Computed values

Sc-Ta compound ScTa5 (P-62m, hexagonal)
functional: vdW-DF-cx
remark: doubtful: it includes the strain energy of another functional's geometry
formation energy: 0.31 eV atom⁻¹

Hf-Ag-Ga compound HfAgGa2 (P4/mmm, tetragonal)
functional: DFT-r2SCAN
electronic density of states near the Fermi level (within about 0.2 eV): 0.297 states/eV per atom
isotropically averaged Drude plasma energy: 5.427 eV
Drude plasma frequency for light polarized in the basal plane: 4.996 eV
ωp ∥ c: 6.199 eV
direction-averaged ρλ: 14.21 10⁻¹⁶ Ω m²
ρ0λ within the basal plane: 17.35 10⁻¹⁶ Ω m²

CaCu2SiS4 (I-42m, tetragonal), +0.8% uniaxial strain along [100]
functional: DFT (LDA)
cell volume per atom: 18.7 Å³ per atom

Cu-Ir compound CuIr3 (Cmmm, orthorhombic)
functional: HSEsol+SOC
cell volume per atom: 13.4 Å³ per atom

Pt2Ge2TeS (P21, monoclinic), at 5 GPa
functional: DFT-PBEsol
cell volume per atom: 18.1 Å³ per atom

Mg2SeTe (R-3m), +1% uniaxial strain along [1-100], other dimensions held
functional: SOGGA11
calculated direct band gap: 1.494 eV

Ag-Cu-Al compound AgCuAl2 (Pmm2, orthorhombic)
functional: BEEF-vdW
electronic density of states near the Fermi level (within about 0.2 eV): 0.212 states/eV per atom
⟨vF⟩: 8.294 10⁵ m/s

cesium copper lead fluoride (Cs2CuPbF6) (Fm-3m, cubic)
functional: DFT-r2SCAN
total magnetic moment per atom: 0.10 Bohr magnetons per atom

lanthanum copper indium oxide (LaCu2InO4) (P-3m1, trigonal), +3% biaxial strain in the (0001) plane
functional: AM05
cell volume per atom: 16.6 Å³ per atom

InGa5BAs7 (R3m, rhombohedral), +1.5% uniaxial strain along [0001]
functional: r2SCAN+rVV10
total energy per atom referenced to zero strain: 2.283 meV atom⁻¹
uniaxial stress (+ tensile, − compressive): 2.230 GPa

Nb-Mo-Co compound Nb2MoCo (P4/mmm, tetragonal)
functional: DFT-r2SCAN
wavenumber of the lowest-lying optical phonon at the Brillouin zone centre (negative if imaginary): 121.0 cm⁻¹

Sr-Ag-In compound Sr2Ag3In (Cm, monoclinic)
functional: rev-vdW-DF2
cell volume per atom: 26.7 Å³ per atom

indium aluminum oxide (In3AlO6) (R-3, rhombohedral)
functional: DFT-r2SCAN
cell volume per atom: 11.8 Å³ per atom

Ba2TaNO3 (Cmcm, orthorhombic)
functional: SevenNet-0 (machine-learned potential)
remark: without LO-TO splitting
maximum zone-center phonon frequency (no LO-TO splitting): 822 cm⁻¹

In3AsS3 (Cm, monoclinic)
functional: r2SCAN+D4
remark: without LO-TO splitting
maximum zone-center phonon frequency (no LO-TO splitting): 345 cm⁻¹

Hf-Zr-Pt-Ga compound HfZr2Pt3Ga3 (Amm2, orthorhombic)
functional: PET-OMAD-S (machine-learned potential)
formation energy: -1.00 eV atom⁻¹

potassium hafnium hydride (K2HfH6) (P-62m, hexagonal)
functional: DFT-PBEsol
formation energy: -0.39 eV atom⁻¹

Al5P3Sb2 (R3m, rhombohedral)
functional: DFT-PBEsol
stiffness matrix element C33: 138.6 GPa
stiffness matrix element C44: 31.80 GPa
Poisson's ratio (Voigt–Reuss–Hill average): 0.273
Vickers hardness HV from an empirical formula: 5.593 GPa
polycrystalline longitudinal sound velocity: 5.992 km s⁻¹
transverse elastic wave velocity in the polycrystal: 3.347 km s⁻¹

BaSrCa2P2O (I4mm, tetragonal)
functional: RS-DDH
calculated direct band gap: 1.650 eV

HfSn2 (Cmcm), -0.75% biaxial strain in the (001) plane
functional: optPBE-vdW
cell volume per atom: 23.2 Å³ per atom

YAg2In (Fm-3m)
functional: DFT-HSE06
formation energy: -0.44 eV atom⁻¹

magnesium palladium arsenide (MgPd5As) (P4/mmm, tetragonal)
functional: DFT-HSE06
compression modulus: 146 GPa

tantalum silicide (Ta2Si) (I4/mcm, tetragonal)
functional: PET-OMAD-S (machine-learned potential)
cell volume per atom: 15.8 Å³ per atom

Cd2Mg2SeS3 (C2, monoclinic)
functional: DFT-HSE06
average of the 4 shortest interatomic distances from the Mg site: 2.483 Å